{"formula": "α-cristobalite SiO2(101) slab bearing 4.9 single silanols (≡Si-OH) per square nanometer of surface", "case": "gain peak (mostly the Si-O stretch of O bonded to Mo and Si) in the infrared difference spectrum (after less before, reacting groups only, field normal to the surface, 20 cm-1 line width) of the step O-Mo(NMe2)3* → O-MoH(NMe2)2* + MeN=CH2 (earlier: Mo(NMe2)4 binds at O-H and loses NMe2 as HNMe2), computational cell 1.6 nm² in area", "xc": "r2SCAN+rVV10", "remark": "such values missed their lab check in r2SCAN+rVV10; the product may have lower forms", "harmonic normal-mode frequency [cm⁻¹]": 1032}